DFT results

CCSD(T)//ωB97X-D3(BJ) run on the gas-phase dissociative ionization e⁻ + CCl2Br → CCl2 + Br⁺ + 2 e⁻ (remark: not checked against measurements) finished: Eth (thermochemical, 0 K) = 13.79 eV